Within r2SCAN, an In atom (bonded to 5 O; 3.90 Å from the defect) at an O vacancy holding two H (charge 0; as two H on metals; the missing O was bonded to 3 Zn; nearest metals Zn at 1.6 Å, Zn at 2.1 Å, Zn at 2.3 Å, Zn at 3.1 Å and In at 3.7 Å) in amorphous InGaZnO4 (cooled at 270 K/ps) (remark: not checked against measurements; a learned potential made the glass; with the core hole its sign may differ) is found to have a ΔE_B(In 1s, initial state) with respect to the pristine-film In average of 0.20 eV and an initial-state indium 1s core-electron binding energy minus that of the same atom without the defect of -0.07 eV.